DFT results

We ran r2SCAN+rVV10 on CoNbTe₂ in P2₁/c, #14 and found that its calculated density is 7.42 g cm⁻³, its energy relative to competing phases is 76 meV/atom, its cohesive energy (E_coh) is 4.57 eV per atom and its DOS(EF) is 0.47 per eV per atom.
We ran r²SCAN on CsCuSe in Cmcm, #63 and found that its ΔHf is -0.9 eV per atom.
We ran HSE06 on I₇InPt in P1̄, #2 and found that its calculated direct band gap is 1.57 eV.
When Tl2ZnBr4 in P42/mcm is calculated with r²SCAN, the calculated density is 5.74 g cm⁻³, the energy relative to competing phases is 35 meV/atom and the cohesive energy (E_coh) is 2.57 eV per atom.
We ran PBE on ClF₂K in R3̄m, #166 and found that its net magnetic moment μ is 0.0 μ_B/atom.
We ran r2SCAN+rVV10 on thallium antimony ditelluride in C2/m, #12 and found that its calculated density is 7.27 g cm⁻³ and its cohesive energy (E_coh) is 2.76 eV per atom. Experimentally, TlSbTe2 (R-3m) has a density of 7.34 g/cm³ (X-ray density).
When CsMnSbSe₄ in I4̄, #82 is calculated with r²SCAN, the calculated direct band gap is 1.69 eV.
We ran r²SCAN on Pt₃Sc₄Si₂ in P6̄2m, #189 and found that its calculated density is 8.71 g cm⁻³, its energy relative to competing phases is 80 meV/atom, its cohesive energy (E_coh) is 5.85 eV per atom and its DOS(EF) is 0.53 per eV per atom.
We ran r2SCAN+U on CaCo₄O₅ in P2₁, #4 and found that its net magnetic moment μ is 0.0 μ_B/atom.
We ran PBE on Br₄CuGa in P4̄2c, #112 and found that its calculated direct band gap is 1.56 eV.
When Pt3Cd4Ga2 in I4/mmm is calculated with r²SCAN, the net magnetic moment μ is 0.0 μ_B/atom.
When La2S3 in Pnma (gap: G0W0, wavelength: 589, thickness: 500) is calculated with r²SCAN, the calculated Kane energy at the minimum direct band gap is 0.00 eV.